DFT results

[r²SCAN ΔSCF on r²SCAN+rVV10 geometries] adsorbate-free CoSi2(111) cut to expose an intact Si-Co-Si sandwich layer, surface Co atom (bonded to 7 Si, and to Si of the adsorbate; 0.4 Å below the adsorbate-free surface's top heavy atom) beside reacted SiHCl3 (split into Cl2Si (on Co and Si), H (on Si) and Cl (on Co and Si)), 0.91 nm⁻² coverage (remark: its lab check passed, but had no case like this; other products may be lower): Co 2p3/2 CLS relative to the substrate component = 0.39 eV, Co 2p3/2 initial-state shift vs. the substrate line = 0.43 eV, Co 2p3/2 XPS shift due to final-state effects, measured from the substrate's own peak = -0.04 eV